Calculated properties

crystal & space group & functional & net moment [μB per atom] \\
\hline
LaRu$_{4}$Th$_{3}$ & P2$_{1}$/m & r2SCAN meta-GGA & 0.0 \\